Calculated properties

MgIn2GeO6 [R3], neutral Mg vacancy, 40-atom cell by HSE06 hybrid DFT → calculated widest gap near the Fermi level 2.577 eV, calculated gap between filled and empty levels 0.145 eV, net spin moment of the cell 2 μB, largest spin moment on one atom 0.386 μB
SnPtS4 [P-3m1] by HSE06+D3(BJ) → calculated widest gap near the Fermi level 1.164 eV, calculated gap between filled and empty levels 1.164 eV